Calculated properties

With DFT-r2SCAN, we obtain for scheelite-type AgTcO4 (uniaxial [001] strain of +1%) an average Poisson strain of -0.409 %.